First-principles data

ordered Mg$_{0.25}$Zn$_{0.75}$O in P3m1, -2% uniaxial strain along [0001]
functional: GGA-PBEsol
remark: doubtful: the differences between the cells may be largely numerical noise or rounding
mean electron effective mass: 0.20 m_e

ordered LiTa$_{0.5}$Nb$_{0.5}$O$_{3}$ in R$\bar{3}$, +1% uniaxial strain along [11-20], other dimensions held
functional: revPBE
remark: doubtful
mean electron effective mass: 0.61 m_e

h-BN, -1% biaxial strain in the (0001) plane
functional: rev-vdW-DF2
mean electron effective mass: 0.52 m_e

ordered CaZr$_{0.5}$Ti$_{0.5}$O$_{3}$ in Fm$\bar{3}$m
functional: LAK
mean electron effective mass: 0.67 m_e

TiCa$_{2}$SiO$_{6}$ in P4/mmm
functional: GGA-PBE
mean electron effective mass: 0.54 m_e

cesium lead tin bromide Cs$_{2}$PbSnBr$_{6}$ in Fm$\bar{3}$m, -0.8% uniaxial strain along [001]
functional: GGA-PBEsol
remark: doubtful: the result may have an error that comes from the set-up or the analysis
mean electron effective mass: 0.14 m_e

GeSi$_{2}$N$_{4}$ in R3m
functional: GFN1-xTB (tight binding)
mean electron effective mass: 0.60 m_e

KBiHf2O6 in Pmm2
functional: r²SCAN
mean electron effective mass: 1.21 m_e

GeSi$_{2}$O$_{6}$ in C2, -1.2% uniaxial strain along [100]
functional: PBE+D3(BJ)
mean electron effective mass: 0.68 m_e

In2AlGaSSe3 in P3m1
functional: PBE+D3(BJ)
mean electron effective mass: 0.14 m_e

Pb2HfTiO6 in Fm-3m
functional: mBJ
remark: doubtful
mean electron effective mass: 1.10 m_e

Hf2PbSiO8 in I-4m2
functional: GGA-PBEsol
mean electron effective mass: 0.57 m_e

AlB$_{3}$N$_{4}$ in Imm2
functional: r2SCAN+D3(BJ)
mean electron effective mass: 0.64 m_e

ordered Mg$_{1.5}$Zn$_{1.5}$As$_{2}$ in P$\bar{4}$2m
functional: r²SCAN
mean electron effective mass: 0.18 m_e

Mg$_{2}$GeHfO$_{6}$ in R3
functional: r²SCAN
mean electron effective mass: 0.50 m_e

GeSi$_{2}$ in Cm, +0.8% uniaxial strain along [010]
functional: GFN1-xTB (tight binding)
remark: doubtful: the gap is so narrow that the bands may be inverted
mean electron effective mass: 0.35 m_e